C7H4Cl2O (P2_1) (under an applied pressure of 2 GPa) was studied in r²SCAN+D3(BJ), where its maximum first-shell bond length around chlorine equals 1.718 Å and its change in cell volume equals -10.88 %.
Within DFT-HSE06, Na4GaCl5 (C2/m) ((001) plane strained biaxially by +1%) is found to have a maximum first-shell bond length around chlorine of 3.015 Å and a lattice strain Δd/d_0 of the (001) planes of -0.744 %.
Within HSE06+D3, C18H4Cl4N4S4 (P-1) (under an applied pressure of 2 GPa) is found to have a maximum first-shell bond length around chlorine of 1.703 Å and a change in cell volume of -11.63 %.
AlSeCl (Pmmn) (under an applied pressure of 1.5 GPa) was studied in HSE06+D3, where its maximum first-shell bond length around chlorine equals 2.345 Å and its change in cell volume equals -5.743 %.
Within DFT-HSE06, ordered Cs2CaCl2I0.5Br1.5 (Amm2) (+1% uniaxial strain parallel to [010]) is found to have a maximum first-shell bond length around chlorine of 2.743 Å and an average lateral strain of -0.260 %.
Within rev-vdW-DF2, chromium thiochloride (Pmmn) ((001) plane strained biaxially by +1%) is found to have a maximum first-shell bond length around chlorine of 2.365 Å and a lattice strain Δd/d_0 of the (001) planes of -1.132 %.
Within DFT-HSE06, FrAgSnCl2F4 (C2) ((001) plane strained biaxially by -0.8%) is found to have a maximum first-shell bond length around chlorine of 2.640 Å.
Within r²SCAN+D3(BJ), C20H8Cl4N2 (P2_1/c) (under an applied pressure of 3 GPa) is found to have a maximum first-shell bond length around chlorine of 1.714 Å and a change in cell volume of -13.26 %.
Within r²SCAN+D3(BJ), C18H18Cl2N2O2 (P-1) ((010) plane strained biaxially by -2%) is found to have a maximum first-shell bond length around chlorine of 1.742 Å and a lattice strain Δd/d_0 of the (010) planes of 1.663 %.
Within r²SCAN+rVV10, PtSCl2 (P-1) ((100) plane strained biaxially by +2.4%) is found to have a maximum first-shell bond length around chlorine of 2.391 Å and a lattice strain Δd/d_0 of the (100) planes of -2.666 %.
Within r²SCAN+D3(BJ), CuClI (P-1) (+0.75% uniaxial strain along [100]) is found to have a maximum first-shell bond length around chlorine of 2.308 Å and an average lateral strain of -0.144 %.
Within HSE06+D3, C6H10Cl4N4Pt (P-1) (under an applied pressure of 1.5 GPa) is found to have a maximum first-shell bond length around chlorine of 2.295 Å and a change in cell volume of -9.022 %.
Within r²SCAN+D3(BJ), C9H4Cl3IO (P-1) (under an applied pressure of 1.5 GPa) is found to have a maximum first-shell bond length around chlorine of 1.726 Å and a change in cell volume of -9.815 %.
Within r²SCAN+D3(BJ), C10H8Cl2AgI2N2 (P-1) ((001) plane strained biaxially by -1.2%) is found to have a maximum first-shell bond length around chlorine of 2.738 Å and a lattice strain Δd/d_0 of the (001) planes of 0.851 %.
Within r²SCAN+D3(BJ), C12H12Br2Cl2AuN2 (P-1) is found to have a maximum first-shell bond length around chlorine of 1.721 Å.
Within r²SCAN+D3(BJ), VClBr3 (Pmn2_1) (under an applied pressure of 0.5 GPa) is found to have a maximum first-shell bond length around chlorine of 2.136 Å and a change in cell volume of -4.851 %.
C18H10Cl2 (P-1) (under an applied pressure of 3 GPa) was studied in HSE06+D3, where its maximum first-shell bond length around chlorine equals 1.709 Å and its change in cell volume equals -14.71 %.
C2H3AuClN (P21/m) (at 1 GPa) was studied in r²SCAN+D3(BJ), where its maximum first-shell bond length around chlorine equals 2.282 Å and its change in cell volume equals -6.574 %.
Within rVV10, C14H30Cl2N4O8 (P1) is found to have a maximum first-shell bond length around chlorine of 1.496 Å.
Within HSE06+D3, osmium(IV) chloride (Cmmm) is found to have a maximum first-shell bond length around chlorine of 2.375 Å.
Within r²SCAN+rVV10, C6H8Cl2N2Ni (P2/c) (at 1.5 GPa) is found to have a maximum first-shell bond length around chlorine of 2.257 Å and a change in cell volume of -6.855 %.
Ta2GaCl6 (C2/m) (-1% biaxial strain in the (001) plane) was studied in r²SCAN+rVV10, where its maximum first-shell bond length around chlorine equals 2.543 Å and its lattice strain Δd/d_0 of the (001) planes equals 0.379 %.
Within r²SCAN+D3(BJ), Ag2SnCl6 (R-3) ((0001) plane strained biaxially by -3%) (remark: doubtful) is found to have a maximum first-shell bond length around chlorine of 2.964 Å.
Within DFT-PBEsol, Ag3Te6BrCl2 (P1) is found to have a maximum first-shell bond length around chlorine of 2.910 Å.